Simulation summary

When Sr$_2$ScO$_3$Cl in P4/nmm (+1.5% uniaxial strain along [110]) is calculated with DFT (PBEsol), the lowest optical-branch frequency at the BZ center (negative for an imaginary mode) is 27.36 cm⁻¹, the orientationally averaged electronic relative permittivity ε$_r$,∞ is 3.907 and the polarization-averaged long-wavelength refractive index is 1.977.

We ran DFT (PBEsol) on Ag$_4$Au$_2$TaNbS$_8$ in P$\bar{4}$m2 (-3% biaxial strain in the (001) plane, other dimensions held) and found that its calculated band gap is 1.25 eV.